{"compound": "K3HI2", "space_group": "#123", "method": "DFT (LDA)", "remark": "doubtful", "electron effective mass m* [mₑ]": 0.72}
{"compound": "GaAgSeTe", "space_group": "#9", "system": "+2.4% biaxial strain in the (001) plane", "method": "PW91", "remark": "doubtful: the gap is so narrow that the bands may be inverted", "electron effective mass m* [mₑ]": 0.04}
{"compound": "PbGe5Si10", "space_group": "#1", "method": "DFT-PBE", "remark": "doubtful", "electron effective mass m* [mₑ]": 0.34}
{"compound": "ordered Mg0.6Cd0.4O", "space_group": "#139", "system": "+1.2% biaxial strain in the (100) plane", "method": "DFT-PBEsol", "electron effective mass m* [mₑ]": 0.22}
{"compound": "HfMg2SiO6", "space_group": "#146", "method": "mBJ", "electron effective mass m* [mₑ]": 0.87}
{"compound": "ScGe2SbTe5", "space_group": "#156", "system": "+1.5% shear strain between [11-20] and [0001]", "method": "DFT (LDA)", "electron effective mass m* [mₑ]": 0.38}
{"compound": "ordered Hg0.25Mg0.75S0.75Se0.25", "space_group": "#156", "method": "PBEsol+SOC", "electron effective mass m* [mₑ]": 0.17}
{"compound": "ordered Al0.5Ga0.5P", "space_group": "#115", "method": "DFT-PBEsol", "remark": "doubtful", "electron effective mass m* [mₑ]": 0.35}
{"compound": "BaSr2Sn3O9", "space_group": "P4/mmm", "system": "+1.5% biaxial strain in the (001) plane", "method": "DFT-PBEsol", "electron effective mass m* [mₑ]": 0.17}
{"compound": "Sc3InN4", "space_group": "C2/m", "system": "+2.25% biaxial strain in the (001) plane, other dimensions held", "method": "DFT-PBE", "electron effective mass m* [mₑ]": 0.52}
{"compound": "ScBN2", "space_group": "#156", "method": "DFT (r2SCAN)", "remark": "doubtful", "electron effective mass m* [mₑ]": 1.57}
{"compound": "TiCu4S4", "space_group": "#121", "system": "-4.5% biaxial strain in the (001) plane", "method": "GLLB-SC", "electron effective mass m* [mₑ]": 0.85}
{"compound": "orthorhombic LaYO3", "space_group": "Pnma", "method": "DFT-PBEsol", "electron effective mass m* [mₑ]": 2.02}
{"compound": "Sr2Mg3As2O2", "space_group": "I4/mmm", "method": "DFT-PBEsol", "electron effective mass m* [mₑ]": 0.29}
{"compound": "GaCu2ScO4", "space_group": "#164", "method": "DFT (r2SCAN)", "electron effective mass m* [mₑ]": 0.50}
{"compound": "CuAuLa2Se4", "space_group": "#28", "system": "-1.2% biaxial strain in the (001) plane", "method": "DFT-PBEsol", "remark": "doubtful: the differences between the cells may be largely numerical noise or rounding", "electron effective mass m* [mₑ]": 0.43}